Computed values

Lu4Co2Sn5 (C2/m)
functional: DFT-r2SCAN
mean distance from the Lu site to its first shell of neighbours: 3.335 Å

Lu6TeSSe (Cm)
functional: DFT-PBEsol
mean distance from the Lu site to its first shell of neighbours: 3.024 Å